Calculated properties

When [Ba(C6H4O2)(OH)(H2O)6]⁻(aq) (distorted capped square antiprismatic, singlet, ligand bound by 2 phenolic O; ligand, in any protonation state: catecholate) is calculated with ωB97M-V/SMD//B3LYP-D4 with no outer waters, the intrinsic atomic orbital charge on Ba is 1.83 e, the intrinsic atomic orbital charge on the catecholate ligand is -1.63 e, the mean intrinsic atomic orbital charge per water ligand is -0.06 e, the intrinsic atomic orbital charge on the hydroxide ligand is -0.81 e and the intrinsic atomic orbital charge on the most positive H is 0.422 e.